* L12 Fe3Ga: phonons alone in PBEsol, with the spins held in order, at 300 K electronic mean free path ℓ (300 K, phonon scattering only) 10.7 nm, phonon-limited electrical resistivity at 300 K 21.61 μΩ cm